Simulation summary

| Formula | System | Functional | Remark | Zn 2p core-level binding energy shift relative to the Zn average in the defect-free film [eV] |
|---|---|---|---|---|
| amorphous InGaZnO4 of low density (5.53 g/cm³) | Zn atom (with a share of the trapped electrons; neighbours O at 1.94, 2.04 and 2.42 Å; nearest metal Ga at 2.49 Å; 1.68 Å from the defect) at an O vacancy (charge 0; the missing O was bonded to 1 Ga and 2 Zn; nearest metals Zn at 1.7 Å, Ga at 1.9 Å, Zn at 2.5 Å, Zn at 3.3 Å and Ga at 3.8 Å) | LAK ΔSCF on r2SCAN geometries | not checked against measurements; a learned potential made the glass; it may ionize in a larger cell | -0.39 |